oxygen chemisorbed on a one-atom-thick aluminum overlayer on vanadium on the (0001) face of rhenium at -2.5 percent strain | PET-MAD (a learned potential) | O adsorption energy at 1/4 ML: -5.53 eV | O adsorption energy from 1/4 to 1/2 ML: -5.14 eV | O adsorption energy from 1/2 to 1 ML: -5.66 eV | upright O vibration at 1/4 ML: 423 cm⁻¹
oxygen on a monolayer of Ni on Cu on Pd(111) at -4% strain | PET-MAD (a learned potential) | O adsorption energy at 1/4 ML: -4.18 eV | O adsorption energy from 1/4 to 1/2 ML: -3.41 eV | O adsorption energy from 1/2 to 1 ML: -1.88 eV | upright O vibration at 1/4 ML: 456 cm⁻¹
oxygen on a monolayer of Ni on Cu(111) | r2SCAN (VASP, four layers) | O adsorption energy at 1/4 ML: -2.82 eV | change in work function at 1/4 ML: 0.80 eV
atomic oxygen on the Pt monolayer supported on Ir(111) at a strain of -2% | r2SCAN (VASP, four layers) | O adsorption energy at 1/4 ML: -0.583 eV | O adsorption energy from 1/4 to 1/2 ML: 0.139 eV | change in work function at 1/4 ML: 0.33 eV | upright O vibration at 1/4 ML: 488 cm⁻¹
O-covered Nb(110) under a strain of -2.5% | the mean of r2SCAN and BEEF-vdW | O adsorption energy at 1/4 ML: -4.62 eV | O adsorption energy from 1/4 to 1/2 ML: -4.41 eV | O adsorption energy from 1/2 to 1 ML: -3.64 eV | change in work function at 1/4 ML: -0.02 eV | upright O vibration at 1/4 ML: 475 cm⁻¹ | energy of swapping the top two layers under oxygen: 0.00 eV/atom
oxygen on a monolayer of Ir on Cd on W(110) | PET-MAD (a learned potential) | O adsorption energy at 1/4 ML: -4.11 eV | O adsorption energy from 1/4 to 1/2 ML: -2.86 eV | O adsorption energy from 1/2 to 1 ML: -1.55 eV | upright O vibration at 1/4 ML: 450 cm⁻¹
O/Re(1 ML)/Pt/Au(111) | PET-MAD (a learned potential) | O adsorption energy at 1/4 ML: -5.44 eV | O adsorption energy from 1/4 to 1/2 ML: -5.02 eV | O adsorption energy from 1/2 to 1 ML: -3.08 eV | upright O vibration at 1/4 ML: 400 cm⁻¹
O-covered Pt monolayer on Pt/Pd(111) under a strain of +2.2% | HSE06 (VASP) | O adsorption energy at 1/4 ML: -1.26 eV | change in work function at 1/4 ML: 0.20 eV
O on Zr(0001) | BEEF-vdW (VASP) | O adsorption energy at 1/4 ML: -5.65 eV | change in work function at 1/4 ML: -0.08 eV | upright O vibration at 1/4 ML: 402 cm⁻¹
O-covered Mg–Ag–Mg(0001) surface under a strain of -4.9% | PET-MAD (a learned potential) | O adsorption energy at 1/4 ML: -5.30 eV | O adsorption energy from 1/4 to 1/2 ML: -5.49 eV | O adsorption energy from 1/2 to 1 ML: -5.08 eV | upright O vibration at 1/4 ML: 284 cm⁻¹
oxygen on Pb(111) at +4% strain | PET-MAD (a learned potential) | O adsorption energy at 1/4 ML: -2.45 eV | O adsorption energy from 1/4 to 1/2 ML: -2.60 eV | O adsorption energy from 1/2 to 1 ML: -2.66 eV | upright O vibration at 1/4 ML: 254 cm⁻¹
O on Pt(111) | BEEF-vdW (Quantum ESPRESSO) | O adsorption energy at 1/4 ML: -1.04 eV | O adsorption energy from 1/4 to 1/2 ML: -0.523 eV | O adsorption energy from 1/2 to 1 ML: 0.495 eV | change in work function at 1/4 ML: 0.23 eV | upright O vibration at 1/4 ML: 428 cm⁻¹
O-covered Mg–Pb–Mg(0001) surface under a strain of -0.5% | PET-MAD (a learned potential) | O adsorption energy at 1/4 ML: -5.28 eV | O adsorption energy from 1/4 to 1/2 ML: -5.77 eV | O adsorption energy from 1/2 to 1 ML: -5.96 eV | upright O vibration at 1/4 ML: 202 cm⁻¹
O-covered Hf–Zr–Hf(0001) surface under a strain of +2% | the mean of r2SCAN and BEEF-vdW | O adsorption energy at 1/4 ML: -6.36 eV | change in work function at 1/4 ML: -0.25 eV | energy of swapping the top two layers under oxygen: 0.033 eV/atom
O-covered Rh(111) under a strain of +3.5% | PET-MAD (a learned potential) | O adsorption energy at 1/4 ML: -3.22 eV | O adsorption energy from 1/4 to 1/2 ML: -2.63 eV | O adsorption energy from 1/2 to 1 ML: -1.81 eV | upright O vibration at 1/4 ML: 471 cm⁻¹
O on Y(0001) | BEEF-vdW (VASP) | O adsorption energy at 1/4 ML: -6.01 eV | change in work function at 1/4 ML: 0.18 eV | upright O vibration at 1/4 ML: 177 cm⁻¹
O-covered Re(0001) under a strain of +2% | BEEF-vdW (Quantum ESPRESSO, free layers: 2, k points: 12, layers: 4) | O adsorption energy at 1/4 ML: -3.66 eV | O adsorption energy from 1/4 to 1/2 ML: -3.54 eV | change in work function at 1/4 ML: 0.13 eV
O-covered Nb–Ir–Nb(110) surface under a strain of +3% | PET-MAD (a learned potential) | O adsorption energy at 1/4 ML: -6.68 eV | O adsorption energy from 1/4 to 1/2 ML: -6.14 eV | O adsorption energy from 1/2 to 1 ML: -4.94 eV | upright O vibration at 1/4 ML: 445 cm⁻¹
oxygen adsorbed on an Al bilayer on V(110) | PET-MAD (a learned potential) | O adsorption energy at 1/4 ML: -5.49 eV | O adsorption energy from 1/4 to 1/2 ML: -5.23 eV | O adsorption energy from 1/2 to 1 ML: -5.62 eV | upright O vibration at 1/4 ML: 458 cm⁻¹
O on Ir(111) | RPA (GPAW, free layers: 2, layers: 4) | O adsorption energy at 1/4 ML: -1.56 eV
oxygen on a monolayer of Re on Ir on Re(0001) at +6% strain | PET-MAD (a learned potential) | O adsorption energy at 1/4 ML: -5.15 eV | O adsorption energy from 1/4 to 1/2 ML: -4.98 eV | O adsorption energy from 1/2 to 1 ML: -3.42 eV | upright O vibration at 1/4 ML: 417 cm⁻¹
O-covered V(110) under a strain of -2% | BEEF-vdW (VASP, free layers: 2, k points: 12, layers: 4) | O adsorption energy at 1/4 ML: -4.82 eV | O adsorption energy from 1/4 to 1/2 ML: -4.15 eV | O adsorption energy from 1/2 to 1 ML: -3.11 eV | change in work function at 1/4 ML: -0.06 eV | upright O vibration at 1/4 ML: 498 cm⁻¹
oxygen on a monolayer of Mg on Pt(111) | PET-MAD (a learned potential) | O adsorption energy at 1/4 ML: -5.09 eV | O adsorption energy from 1/4 to 1/2 ML: -4.67 eV | O adsorption energy from 1/2 to 1 ML: -2.02 eV | upright O vibration at 1/4 ML: 456 cm⁻¹
O-covered Ni(111) under a strain of +5% | PET-MAD (a learned potential) | O adsorption energy at 1/4 ML: -3.80 eV | O adsorption energy from 1/4 to 1/2 ML: -3.08 eV | O adsorption energy from 1/2 to 1 ML: -1.58 eV | upright O vibration at 1/4 ML: 483 cm⁻¹